| Formula | Space group | Theory | Rigidity modulus [GPa] | Elastic modulus [GPa] |
|---|---|---|---|---|
| cubic Rb2Ge2O3 | #199 | r²SCAN | 19 | 48 |